Calculated properties

Al(C2H5)2(CH3) adsorbed on Al-terminated Al3Ta(110) | rev-vdW-DF2 (remark: this method missed its lab check) | adsorption energy (negative values indicate binding): -1.35 eV | formation energy referenced to solid Al and gas-phase CH4 and H2: 2.26 eV
tellurium-doped Hf0.5Zr0.5O2 in the polar Pca2_1 phase, Te on 6.25% of cation sites, zero pressure, single Hf15Zr15Te2O64 SQS realization, uniform (no nucleation or domain walls) switching through the tetragonal phase | r²SCAN+rVV10 | average relative displacement of anions and cations on polarization reversal: 0.559 angstrom | effective charge per anion over the polarisation reversal path: -1.88 e
intermediate structure of antiparallel bilayer HfS2 halfway between its AbC-AcB and AbC-BaC states, 1 GPa out-of-plane compression, bottom-to-top site notation, anions capitalized | r²SCAN+rVV10 (remark: not checked against measurements) | energy (enthalpy) change on going from AbC AcB to this stacking: 17.42 meV per unit cell | interlayer spacing d (between the facing atomic planes): 3.035 angstrom
hydroxylated α-cristobalite SiO2(101) (single silanols, 4.9 OH/nm²), Ta atom (in C8H24N4Ta; bonded to 4 N, and to O of the surface) of the adsorbed product of the step O-H* + Ta(NMe2)5 → O-Ta(NMe2)4* + HNMe2, surface coverage 0.61 nm⁻² | r²SCAN on r²SCAN+rVV10 geometries (remark: the product may have lower forms) | Ta Bader charge (ground state): 2.61 e | q_Bader(Ta) with the core hole (hole charge included): 2.34 e | change in adsorbate Bader electron population from the ground state to the core-hole state (overestimates electron transfer): 0.18
isolated neutral Zr–Pb atom pair, for the lowest-energy unrestricted determinant found | scalar-relativistic r²SCAN | ⟨S²⟩ value at R = 0.8 Å: 2.00 | ⟨S²⟩ value at R = 0.9 Å: 2.00 | ⟨S²⟩ value at R = 1 Å: 2.00 | ⟨S²⟩ value at R = 1.1 Å: 2.01 | ⟨S²⟩ value at R = 1.2 Å: 2.01 | ⟨S²⟩ value at R = 1.3 Å: 2.01
V_O near the a-HfO2/a-In3GaZn2O8 interface, 2.8 Å into the amorphous In3GaZn2O8 from interface 2, total charge 0, reaction: the O vacancy + H2 → 2 H on its cations | HSE06 + transition-state theory with a kT/h prefactor (remark: one path at one site in one model; not checked against measurements) | log10 of the ZPE-corrected forward rate constant in s⁻¹ at 125 °C: 5.9 | log10 of the ZPE-corrected forward rate constant in s⁻¹ at 400 °C: 9.0 | log10 k_−1 (k_−1 in s⁻¹, reverse step, ZPE-corrected) at 125 °C: -0.7 | log10 k_−1 (k_−1 in s⁻¹, reverse step, ZPE-corrected) at 400 °C: 5.1
In at the Σ9 (114)[1-10] symmetric tilt grain boundary in bcc Mo, substituting on the most open Mo site, one solute atom per 0.84 nm² | DFT (r2SCAN) (remark: this method missed its lab check) | solute segregation energy, referenced to a substitutional site in bulk Mo (negative values favour segregation): -1.45 eV
a-GaZnO (Ga:Zn = 2:1), 14 O atoms (those within 4 Å of the defect) at an O vacancy holding one H (charge -1; as H on metal; the missing O was bonded to 2 Ga and 1 Zn; nearest metals Ga at 1.3 Å, Ga at 2.0 Å, Zn at 2.1 Å, Ga at 3.1 Å and Ga at 3.3 Å) | DFT (r2SCAN) (remark: not checked against measurements; a learned potential made the glass; metals trap two of the electrons, and in HSE06 such forms are almost never as stable as charge +1; without the cell's charged background, about 0.2 eV higher per unit of positive charge) | site-averaged initial-state O 1s CLBE shift relative to the same sites without the defect: -0.08 eV
crystalline InGaZnO4 (R3m) at a substitutional W doping level of 3.1×10²¹/cm³ (Zn-site fraction 25%), host crystal with unmixed Ga and Zn layers at its undoped r2SCAN lattice constants, regularly spaced neutral dopants on sites with mirror symmetry only, without spin-orbit effects | DFT (r2SCAN) (remark: not checked against measurements; another form is close in energy, and other methods may prefer it; its carriers are neither clearly free nor bound) | total spin moment per impurity: 2.92 μB | W magnetic moment: 1.99 μB | magnetic moment on the nearest neighbors of W: 0.18 μB
Al8Mo3 (space group No. 12), Mo(Al), Al on Wyckoff site 4i with its nearest neighbor (Al) at 2.65 Å, monoclinic β = 101° | r²SCAN + dilute-defect thermodynamics (remark: not checked against measurements) | effective E_f of the defect in stoichiometric material at low T: 2.92 eV
RuH2(PF3)* on Al-terminated RuAl(100) precovered with 7.4 Al*/nm², supercell area of 1.07 nm² | optB88-vdW//rev-vdW-DF2 (remark: the same calculation in rev-vdW-DF2 missed its lab check on clean surfaces) | ΔE_form (ref. Ru(s), HF(g), PH3(g), H2(g)): -4.29 eV | change in E_ads with respect to the pristine surface (positive = less strongly bound): -0.66 eV
bare α-Al2O3 (0001) substrate, Si atom (bonded to 3 C and Cl) of intact adsorbed SiMe3Cl, surface coverage 0.73 nm⁻² | HSE06 ΔSCF on r²SCAN+rVV10 geometries (remark: not checked against measurements; at best metastable, as a reacted form is lower) | Si 2p3/2 CLS (ref.: Si bonded to 3 C and 1 Cl in gas-phase TMSCl): 0.14 eV
gallium arsenide (GaAs) (space group No. 216), relaxed [111] tensile loading at a fixed hydrostatic pressure of 8 GPa, with the pressurized crystal as the stress and strain reference | RPBE (remark: not checked against measurements) | tensile σ_ideal (first true-stress peak): 18.8 GPa | engineering strain at the peak of the tensile stress–strain curve: 21.3 %
copper dialuminide (CuAl2) (space group No. 140) | PBEsol + defect scattering theory (remark: not checked against measurements) | dilute-limit residual resistivity increase per at.% of excess Cu, off-stoichiometry accommodated by Cu antisites on the Al sublattice: 2.32 uOhm cm | dilute-limit residual resistivity increase per at.% of excess Al, off-stoichiometry accommodated by Al antisites on the Cu sublattice: 1.25 uOhm cm
gaseous TaHF, name: fluorohydridotantalum | PBE0-D3(BJ)//ωB97X-D3(BJ) (remark: not checked against measurements) | vertical electron detachment energy of the anion: 1.07 eV
a-Si3N4 with 4.3 NH2/nm² and 4.3 NH/nm², reaction [C4H10N]H* + Ru(EtCp)2 → [C4H10N]Ru(EtCp)* + EtCpH (Ru(EtCp)2 = bis(ethylcyclopentadienyl)ruthenium) at a full inhibitor layer of butylamine (bound by BuNH2 → C4H11N*; 1.7 per nm²), surface cell area 1.16 nm² | ωB97M-V//r²SCAN+rVV10 (remark: not checked against measurements; its edge-sharing tetrahedra may be unusually reactive; one patch of a glass that a learned potential made; other bonds change too; the slab has a lower form) | reaction energy from the separated reactants to the separated products: 1.08 eV
intermediate complex in the ligand exchange ZrCl4 + AlH3 → ZrHCl3 + AlH2Cl in the gas phase, singlet, with both the reactant and the product bonds | PBE0-D3(BJ)//ωB97X-D3(BJ) (remark: not checked against measurements) | enthalpy at 298 K with respect to the infinitely separated reactants: -107.6 kJ/mol
the reaction CH3C* → CH3* + C* on W(110) | optB88-vdW//rev-vdW-DF2 (remark: not checked against measurements) | energy change of the surface reaction, each species adsorbed on its own: 0.16 eV
cobalt (Co) (space group No. 225), H(i), ferromagnetic, p(H2) = 1 bar, assuming no compound formation | RPBE | common logarithm of the equilibrium H-to-host atom ratio in solid solution at 100 °C: -7.3 | common logarithm of the equilibrium H-to-host atom ratio in solid solution at 400 °C: -5.5 | common logarithm of the equilibrium H-to-host atom ratio in solid solution at 800 °C: -4.7
aqueous reaction of HCl with Si(OH)3–NH2 (a molecular model of silicon nitride) to cleave the Si–N linkage, with 3 extra water molecules treated explicitly, 1 mol L⁻¹ preassembled etchant, via an associative pathway | B3LYP-D4/C-PCM (remark: this method missed its lab check; ωB97M-V's Si-N barriers are far below those from measured etch rates) | increase in Gibbs energy at 25 °C across the pair of points setting the barrier in ωB97M-V: 60.6 kJ/mol
gas-phase dissociative electron attachment e⁻ + SiH2Ph → SiH2⁻ + Ph | CCSD(T)//ωB97X-D3(BJ) (remark: not checked against measurements) | minimum energy thermochemically required for the reaction at 0 K: 2.18 eV
gas-phase dissociation AlH2Me → AlHMe + H | PBE0-D3(BJ)//ωB97X-D3(BJ) (remark: not checked against measurements) | BDE at 0 K: 3.39 eV
the gas-phase dissociative ionization e⁻ + SiCl2(SMe2) → SiCl(SMe2)⁺ + Cl + 2 e⁻ | PBE0-D3(BJ)//ωB97X-D3(BJ) (remark: not checked against measurements) | minimum energy thermochemically required for the reaction at 0 K: 10.50 eV
polar orthorhombic (Pca21) HfO2 with Sm on 6.25% of the cation sites and compensating vacancies on 1.56% of the O sites, stress-free, one quasi-random Hf30Sm2O63 cell, uniform polarization reversal with oxygen crossing the cation planes, through Pbcm | DFT (r2SCAN) (remark: the same calculation in r2SCAN+rVV10 missed its lab check; real films switch at far lower fields) | intrinsic coercive field from the maximum slope of the switching path, forward: 19.1 MV/cm | intrinsic coercive field from the maximum slope of the switching path, backward: 18.9 MV/cm
isolated neutral Cl–Zn atom pair, energies in the center-of-mass system, classical scattering by the repulsive branch of the lowest state identified | scalar-relativistic PBE0 (remark: not checked against measurements) | momentum-transport cross section for collisions at 100 eV: 3.19 Å² | momentum-transport cross section for collisions at 300 eV: 1.87 Å² | momentum-transport cross section for collisions at 1000 eV: 0.985 Å² | momentum-transport cross section for collisions at 3000 eV: 0.470 Å²
bixbyite indium oxide (space group No. 206), V(In), on In bonded to 6 O at 2.19 Å on average, magnetization 2 μB per cell at charge +1 and 1 μB per cell at charge 0 | DD-r²SCAN (remark: the same atoms are lower as another defect; such values missed their lab check) | vertical transition energy for radiative electron capture, initial charge state +1: 0.93 eV | vertical photoionisation energy for electron release from charge state 0: 3.17 eV
cubic yttrium oxide, Au(Y), at the 24d position, 6 × O at ⟨d⟩ = 2.28 Å | DFT (r2SCAN) (remark: this charge state isn't settled) | nearest-neighbour Au–O distance, charge state +3: 2.01 angstrom | magnitude of the Au displacement from its lattice site for defect charge +3: 0.80 angstrom
4H-SiC(11-20), otherwise H-terminated, reaction SiH4(g) → SiH3* + H* (dissociative adsorption; SiH3 goes to the C atom and H to the Si atom) at two bonded surface atoms (bare Si and bare C), 1.07 nm² supercell | r²SCAN+rVV10 | net Bader charge of the reacting C atom at the saddle point: -2.77 e | net Bader charge of the reacting H atom at the saddle point: -0.78 e
Zr vacancy on the Al/Zr-terminated (100) surface of L1_2 Al3Zr, lowest-energy termination, no surface reconstruction | RPBE (remark: not checked against measurements) | effective formation energy (stoichiometric bulk reference, 300 °C): 0.59 eV
hydroxylated m-ZrO2(-111) surface (4.5 bridging OH/nm²), full inhibitor layer of acetic acid (bound by AcOH + OH* → C2H3O2* + H2O), 1.33 nm² surface unit cell, packing density 4.5 molecules/nm² | HSE06-D3(BJ)//r²SCAN+rVV10 (remark: r2SCAN+rVV10 missed its lab check on layers' densities and losses) | layer-averaged reaction energy per molecule: -0.85 eV | energy change on re-adsorption of the most loosely bound inhibitor molecule: -0.20 eV
gas-phase dissociative ionization e⁻ + GaCpCl2 → GaCpCl⁺ + Cl + 2 e⁻ | r²SCAN-D4//ωB97X-D3(BJ) (remark: not checked against measurements) | minimum energy thermochemically required for the reaction at 0 K: 10.77 eV
a single Mo adatom on Si(111), with one H on each top Si atom, including any reaction with the surface | HSE06+D3(BJ)//r²SCAN+rVV10 (remark: the same calculation in r2SCAN+rVV10 missed its lab check; it reacts with the surface, and a lower structure may well be missing) | binding energy relative to the free atom (positive = bound): 2.36 eV